| Crystal | Space group | Case | Theory | Remark | Result |
|---|---|---|---|---|---|
| orthorhombic TiSi | Pnma, No. 62 | unsupported Ø 0.45 nm nanowire with [010] axial orientation, made, 4 atoms per repeat, as Ti2Si2, 300 K, current along the wire | RPBE on rescaled r2SCAN geometries | not checked against measurements; a lower magnetic state may have been missed | ballistic conductance 1.55 G₀; ballistic conductance per unit area 0.726 ×10¹⁵ S/m²; ballistic conductance per unit area normalised by its bulk value 2.88; (σ/τ)/(σ/τ)_bulk at equal constant τ 4.53; percentage of ballistic conductance carried by majority-spin electrons 36 % |
| RuSi | Pm-3m | free-standing 0.55 nm diameter [110] nanowire, 8 atoms per repeat, as Ru4Si4, 300 K, current along the wire | PBEsol on rescaled r2SCAN geometries | not checked against measurements | ballistic conductance 2.51 G₀; ballistic conductance per unit area 0.813 ×10¹⁵ S/m²; ballistic conductance per unit area normalised by its bulk value 1.80; (σ/τ)/(σ/τ)_bulk at equal constant τ 0.804; percentage of ballistic conductance carried by majority-spin electrons 56 % |
| cubic Al₃Sc | Pm3̄m, No. 221 | unsupported Ø 1.16 nm nanowire with [110] axial orientation, made, 36 atoms per repeat, as Al27Sc9, 300 K, current along the wire | DFT (r2SCAN) | not checked against measurements | ballistic conductance 5.26 G₀; ballistic conductance per unit area 0.383 ×10¹⁵ S/m²; ballistic conductance per unit area normalised by its bulk value 0.671; (σ/τ)/(σ/τ)_bulk at equal constant τ 0.190 |
| tetragonal NbP | I4₁md, No. 109 | unsupported Ø 1.25 nm nanowire with [110] axial orientation, made, 36 atoms per repeat, as Nb18P18, 300 K, current along the wire | RPBE on rescaled r2SCAN geometries | not checked against measurements; partly reconstructed from the ideal cut; functionals differ widely on its moments; its moments gain little, and may vanish with more k-points; the k-mesh may miscount a channel | ballistic conductance G with a rigid -0.2 eV shift of the Fermi level 3.53 G₀; ballistic conductance G with a rigid -0.1 eV shift of the Fermi level 3.22 G₀; ballistic conductance G with a rigid +0.1 eV shift of the Fermi level 2.68 G₀; ballistic conductance G with a rigid +0.2 eV shift of the Fermi level 3.30 G₀ |
| Os | P63/mmc | free-standing 1 nm diameter [0001] nanowire, 24 atoms per repeat, 300 K, current along the wire | PBEsol on rescaled r2SCAN geometries | not checked against measurements; functionals differ widely on its moments | ballistic conductance G with a rigid -0.2 eV shift of the Fermi level 7.88 G₀; ballistic conductance G with a rigid -0.1 eV shift of the Fermi level 10.6 G₀; ballistic conductance G with a rigid +0.1 eV shift of the Fermi level 13.0 G₀; ballistic conductance G with a rigid +0.2 eV shift of the Fermi level 13.2 G₀ |
| tetragonal WSi₂ | I4/mmm, No. 139 | unsupported Ø 0.46 nm nanowire with [100] axial orientation, made, 4 atoms per repeat, as W2Si2, 300 K, current along the wire | PBEsol + non-self-consistent spin-orbit coupling on rescaled r2SCAN geometries | not checked against measurements; the relaxation wasn't fully converged; functionals differ widely on its moments; run without spin, though it may be magnetic | ballistic conductance G with a rigid -0.2 eV shift of the Fermi level 3.78 G₀; ballistic conductance G with a rigid -0.1 eV shift of the Fermi level 3.71 G₀; ballistic conductance G with a rigid +0.1 eV shift of the Fermi level 3.95 G₀; ballistic conductance G with a rigid +0.2 eV shift of the Fermi level 3.36 G₀ |
| VSi2 | P6222 | free-standing 0.65 nm diameter [2-1-10] nanowire, 12 atoms per repeat, as V4Si8, 300 K, current along the wire | RPBE on rescaled r2SCAN geometries | not checked against measurements; partly reconstructed from the ideal cut; functionals differ widely on its moments | ballistic conductance 1.81 G₀; ballistic conductance per unit area 0.414 ×10¹⁵ S/m²; ballistic conductance per unit area normalised by its bulk value 0.994; (σ/τ)/(σ/τ)_bulk at equal constant τ 1.39; percentage of ballistic conductance from the spin channel that dominates transport 56 % |
| RhAl | Pm-3m | free-standing 1.84 nm diameter [100] nanowire, 60 atoms per repeat, as Al30Rh30, 300 K, current along the wire | DFT (r2SCAN) | not checked against measurements | ballistic conductance G with a rigid -0.2 eV shift of the Fermi level 20.0 G₀; ballistic conductance G with a rigid -0.1 eV shift of the Fermi level 16.4 G₀; ballistic conductance G with a rigid +0.1 eV shift of the Fermi level 16.2 G₀; ballistic conductance G with a rigid +0.2 eV shift of the Fermi level 18.0 G₀ |
| cubic NiSi₂ | Fm3̄m, No. 225 | unsupported Ø 0.47 nm nanowire with [110] axial orientation, made, 5 atoms per repeat, as Ni2Si3, 300 K, current along the wire | PBEsol on rescaled r2SCAN geometries | not checked against measurements; its moments gain little, and may vanish with more k-points | ballistic conductance 3.00 G₀; ballistic conductance per unit area 1.36 ×10¹⁵ S/m²; ballistic conductance per unit area normalised by its bulk value 2.32; (σ/τ)/(σ/τ)_bulk at equal constant τ 1.63; percentage of ballistic conductance carried by majority-spin electrons 36 % |
| tetragonal CuAl₂ | I4/mcm, No. 140 | unsupported Ø 0.83 nm nanowire with [001] axial orientation, made, 18 atoms per repeat, as Al12Cu6, 300 K, current along the wire | PBEsol on rescaled r2SCAN geometries | not checked against measurements | ballistic conductance 3.49 G₀; ballistic conductance per unit area 0.499 ×10¹⁵ S/m²; ballistic conductance per unit area normalised by its bulk value 0.436; (σ/τ)/(σ/τ)_bulk at equal constant τ 0.251 |
| Ta | Im-3m | free-standing 1.33 nm diameter [110] nanowire, 36 atoms per repeat, 300 K, current along the wire | RPBE on rescaled r2SCAN geometries | not checked against measurements; functionals differ widely on its moments; the k-mesh may miscount a channel | ballistic conductance G with a rigid -0.2 eV shift of the Fermi level 11.9 G₀; ballistic conductance G with a rigid -0.1 eV shift of the Fermi level 9.90 G₀; ballistic conductance G with a rigid +0.1 eV shift of the Fermi level 11.6 G₀; ballistic conductance G with a rigid +0.2 eV shift of the Fermi level 11.4 G₀ |
| cubic NiAl | Pm3̄m, No. 221 | unsupported Ø 1.46 nm nanowire with [110] axial orientation, made, 58 atoms per repeat, as Al29Ni29, 300 K, current along the wire | RPBE on rescaled r2SCAN geometries | not checked against measurements; a slightly lower magnetic state may exist | ballistic conductance G with a rigid -0.2 eV shift of the Fermi level 13.6 G₀; ballistic conductance G with a rigid -0.1 eV shift of the Fermi level 13.7 G₀; ballistic conductance G with a rigid +0.1 eV shift of the Fermi level 16.4 G₀; ballistic conductance G with a rigid +0.2 eV shift of the Fermi level 16.3 G₀ |
| cubic Ag | Fm3̄m, No. 225 | unsupported Ø 1.06 nm nanowire with [100] axial orientation, made, 21 atoms per repeat, 300 K, current along the wire | RPBE on rescaled r2SCAN geometries | not checked against measurements | ballistic conductance 9.76 G₀; ballistic conductance per unit area 0.813 ×10¹⁵ S/m²; ballistic conductance per unit area normalised by its bulk value 0.988; (σ/τ)/(σ/τ)_bulk at equal constant τ 0.764 |
| Rh | Fm-3m | free-standing 0.8 nm diameter [111] nanowire, 24 atoms per repeat, 300 K, current along the wire | DFT (r2SCAN) | not checked against measurements; magnetic here, unlike the bulk, perhaps spuriously; very sensitive to the Fermi level | ballistic conductance G with a rigid -0.2 eV shift of the Fermi level 5.63 G₀; ballistic conductance G with a rigid -0.1 eV shift of the Fermi level 5.71 G₀; ballistic conductance G with a rigid +0.1 eV shift of the Fermi level 3.76 G₀; ballistic conductance G with a rigid +0.2 eV shift of the Fermi level 5.04 G₀ |
| orthorhombic IrSi | Pnma, No. 62 | unsupported Ø 0.42 nm nanowire with [001] axial orientation, made, 6 atoms per repeat, as Ir3Si3, 300 K, current along the wire | PBEsol on rescaled r2SCAN geometries | not checked against measurements; partly reconstructed from the ideal cut | ballistic conductance G with a rigid -0.2 eV shift of the Fermi level 0.540 G₀; ballistic conductance G with a rigid -0.1 eV shift of the Fermi level 0.550 G₀; ballistic conductance G with a rigid +0.1 eV shift of the Fermi level 0.511 G₀; ballistic conductance G with a rigid +0.2 eV shift of the Fermi level 0.362 G₀ |
| cubic Pt | Fm3̄m, No. 225 | unsupported Ø 0.63 nm nanowire with [100] axial orientation, made, 8 atoms per repeat, 300 K, current along the wire | DFT-PBEsol | not checked against measurements; another spin state competes | ballistic conductance 3.57 G₀; ballistic conductance per unit area 0.900 ×10¹⁵ S/m²; ballistic conductance per unit area normalised by its bulk value 0.412; (σ/τ)/(σ/τ)_bulk at equal constant τ 0.215 |
| cubic CoSi | P2₁3, No. 198 | unsupported Ø 0.42 nm nanowire with [111] axial orientation, made, 10 atoms per repeat, as Co5Si5, 300 K, current along the wire | PBEsol on rescaled r2SCAN geometries | not checked against measurements; partly reconstructed from the ideal cut; a lower magnetic state may have been missed | ballistic conductance G with a rigid -0.2 eV shift of the Fermi level 1.61 G₀; ballistic conductance G with a rigid -0.1 eV shift of the Fermi level 0.918 G₀; ballistic conductance G with a rigid +0.1 eV shift of the Fermi level 1.53 G₀; ballistic conductance G with a rigid +0.2 eV shift of the Fermi level 1.62 G₀ |
| hexagonal MoP | P6̄m2, No. 187 | unsupported Ø 0.48 nm nanowire with [0001] axial orientation, made, 4 atoms per repeat, as Mo2P2, 300 K, current along the wire | RPBE on rescaled r2SCAN geometries | not checked against measurements; partly reconstructed from the ideal cut | ballistic conductance G with a rigid -0.2 eV shift of the Fermi level 1.57 G₀; ballistic conductance G with a rigid -0.1 eV shift of the Fermi level 0.0675 G₀; ballistic conductance G with a rigid +0.1 eV shift of the Fermi level 0.0383 G₀; ballistic conductance G with a rigid +0.2 eV shift of the Fermi level 0.739 G₀ |
| cubic RhSi | P2₁3, No. 198 | unsupported Ø 0.45 nm nanowire with [111] axial orientation, made, 10 atoms per repeat, as Rh5Si5, 300 K, current along the wire | PBEsol + non-self-consistent spin-orbit coupling on rescaled r2SCAN geometries | not checked against measurements; partly reconstructed from the ideal cut | ballistic conductance G with a rigid -0.2 eV shift of the Fermi level 0.213 G₀; ballistic conductance G with a rigid -0.1 eV shift of the Fermi level 1.23 G₀; ballistic conductance G with a rigid +0.1 eV shift of the Fermi level 1.96 G₀; ballistic conductance G with a rigid +0.2 eV shift of the Fermi level 2.05 G₀ |
| orthorhombic NiSi | Pnma, No. 62 | unsupported Ø 0.42 nm nanowire with [100] axial orientation, made, 6 atoms per repeat, as Ni3Si3, 300 K, current along the wire | PBEsol on rescaled r2SCAN geometries | not checked against measurements; partly reconstructed from the ideal cut; gapped, so only thermal carriers conduct and the value is very unsure | ballistic conductance 0.0438 G₀; ballistic conductance per unit area 0.0244 ×10¹⁵ S/m²; ballistic conductance per unit area normalised by its bulk value 0.0374; (σ/τ)/(σ/τ)_bulk at equal constant τ 0.0095 |
| tetragonal TiAl | P4/mmm, No. 123 | unsupported Ø 0.45 nm nanowire with [001] axial orientation, made, indices of the four-atom cell, 4 atoms per repeat, as Al2Ti2, 300 K, current along the wire | RPBE on rescaled r2SCAN geometries | not checked against measurements | ballistic conductance 1.53 G₀; ballistic conductance per unit area 0.731 ×10¹⁵ S/m²; ballistic conductance per unit area normalised by its bulk value 1.02; (σ/τ)/(σ/τ)_bulk at equal constant τ 1.08; percentage of ballistic conductance carried by majority-spin electrons 67 % |
| cubic ZrN | Fm3̄m, No. 225 | unsupported Ø 0.44 nm nanowire with [111] axial orientation, made, 10 atoms per repeat, as Zr5N5, 300 K, current along the wire | RPBE on rescaled r2SCAN geometries | not checked against measurements; gapped, so only thermal carriers conduct and the value is very unsure | ballistic conductance 0.0017 G₀; ballistic conductance per unit area 0.0009 ×10¹⁵ S/m²; ballistic conductance per unit area normalised by its bulk value 0.0007; (σ/τ)/(σ/τ)_bulk at equal constant τ 0.0001 |
| MoSi2 | I4/mmm | free-standing 1.65 nm diameter [100] nanowire, 51 atoms per repeat, as Mo17Si34, 300 K, current along the wire | PBEsol + non-self-consistent spin-orbit coupling on rescaled r2SCAN geometries | not checked against measurements; functionals differ widely on its moments; its moments gain little, and may vanish with more k-points; the k-mesh may miscount a channel | ballistic conductance G with a rigid -0.2 eV shift of the Fermi level 8.09 G₀; ballistic conductance G with a rigid -0.1 eV shift of the Fermi level 8.12 G₀; ballistic conductance G with a rigid +0.1 eV shift of the Fermi level 6.95 G₀; ballistic conductance G with a rigid +0.2 eV shift of the Fermi level 6.65 G₀ |
| cubic PtAl | P2₁3, No. 198 | unsupported Ø 0.75 nm nanowire with [111] axial orientation, made, 26 atoms per repeat, as Al13Pt13, 300 K, current along the wire | DFT (r2SCAN) | not checked against measurements; partly reconstructed from the ideal cut; very sensitive to the Fermi level | ballistic conductance G with a rigid -0.2 eV shift of the Fermi level 1.09 G₀; ballistic conductance G with a rigid -0.1 eV shift of the Fermi level 0.729 G₀; ballistic conductance G with a rigid +0.1 eV shift of the Fermi level 1.83 G₀; ballistic conductance G with a rigid +0.2 eV shift of the Fermi level 1.92 G₀ |